| formula | symmetry | case | functional | remark | highest optical phonon frequency at Γ [1/cm] |
|---|---|---|---|---|---|
| HgGa4P4Se | R3m | +1.5% biaxial strain in the (0001) plane, other dimensions held | DFT-r2SCAN | without LO-TO splitting | 369 |
| MgLaAg2Cu2 | P-3m1 | - | PET-MAD-S 1.6 (machine-learned potential) | without LO-TO splitting | 214 |
| CdHg2ZnTe4 | P-4m2 | - | PBEsol+D3(BJ) | without LO-TO splitting | 192 |
| Au3Cu | P4/mmm | - | SevenNet-l3i5 (machine-learned potential) | without LO-TO splitting | 181 |
| MgSc3Co2 | P4/mmm | - | PET-OMat-S (machine-learned potential) | without LO-TO splitting | 281 |
| GaAl4P2As3 | I-4m2 | +1.5% uniaxial strain along [110], other dimensions held | DFT-r2SCAN | without LO-TO splitting | 432 |
| V10InGa | C2/m | +1% biaxial strain in the (100) plane | DFT-r2SCAN | without LO-TO splitting | 333 |
| CsKRb2Mg4As4 | I4mm | - | DFT-PBEsol | without LO-TO splitting | 305 |